formula, space group, method, result
Al2 Fe9 Nb1, "P4/mmm, No. 123", r²SCAN, (ρλ)_max (worst transport axis) 32.8 ×10⁻¹⁶ Ω m²; spin polarization P of the electric current 13 %
Cu6 La6 O17, "C2/m, No. 12", r²SCAN, occupation n_5d per La atom 1.1; occupied La 5d band centre relative to E_F -2.97 eV; occupation n_4f per La atom 0.2; occupied La 4f band centre relative to E_F -1.85 eV; occupation n_3d per Cu atom 9.1; occupied Cu 3d band centre relative to E_F -3.01 eV